Simulation summary

Calculations on Na2MgNbS2F3 [P-6m2] with r²SCAN yield a net spin moment of 0.00 μB per atom. With r²SCAN, we obtain for HfZrOs$_{2}$ [Fm$\bar{3}$m, #225] an atomic volume of 17.3 Å³/atom. Calculations on Pb7Sb2F20 [C2/m] with a learned potential, harmonic, on a structure that the potential relaxed and DFT didn't yield a lowest zone-center optical phonon frequency (MLIP, imaginary shown as negative) of 22 1/cm, an ω$_{max}$(Γ) (MLIP, no LO-TO splitting) of 545 1/cm, a lowest phonon frequency at cell-doubling wavevectors from a machine-learning potential (negative if imaginary) of 9 1/cm, a frequency of the most unstable phonon mode with a machine-learned interatomic potential (negative, or 0 if all modes are stable) of 0 1/cm, a MLIP maximum phonon frequency of 572 1/cm and an average vibrational frequency calculated with a machine-learned force field of 182 1/cm. Calculations on AuSr2Te [No. 63] with r2SCAN+rVV10 yield a largest principal value of the plasma frequency tensor of 3.70 eV. Calculations on Cu$_{5}$Co$_{4}$AlO$_{10}$ [R$\bar{3}$m, #166] with Meep, on r2SCAN+U with the gap of HSE06 yield a wire-grid PER at 248 nm of 57.3 dB and a transmittance of the wire-grid polariser at a wavelength of 248 nm of 40 %. With r²SCAN, we obtain for AcCdPO [P4/nmm] a shear modulus G of 38 GPa and an elastic modulus (E) of 96 GPa. Calculations on Sc$_{3}$AlO [Pm$\bar{3}$m, #221] with PBEsol yield a shear modulus G of 72 GPa and an elastic modulus (E) of 178 GPa. Calculations on a (120)-oriented surface of disilicon dinitride oxide [Pbcn, #60] with r²SCAN yield a surface energy γ of 2.18 J/m². Calculations on Tl$_{5}$SrTiVS$_{8}$ [P2$_{1}$, #4] with r2SCAN+rVV10 yield a heat of formation of -1.02 eV per atom. Calculations on ZnBe$_{13}$S$_{15}$ [P3m1, #156] with HSE06 yield a calculated smallest direct band-gap energy E$_{g}$,dir of 1.60 eV. With r2SCAN+D4, we obtain for C6H8BN3 [Cc] a crystal density of 1.33 g/cm3 and an E$_{compound}$ − E$_{competing}$ phases of 329 meV atom⁻¹. Calculations on Ca4Sn4Te7Se [I4mm] with r2SCAN+rVV10 yield a crystal density of 5.32 g/cm3, an E$_{compound}$ − E$_{competing}$ phases of 39 meV atom⁻¹ and an energy of cohesion of 3.80 eV per atom.